| formula | space group | theory | shear modulus [GPa] | modulus of elasticity [GPa] |
|---|---|---|---|---|
| WTi$_9$Sc$_8$B$_{36}$ | R$\bar{3}$m, rhombohedral | DFT-r2SCAN | 248 | 550 |
| Nb$_2$MgO$_6$ | Pbcn, orthorhombic | r2SCAN+rVV10 | 77 | 199 |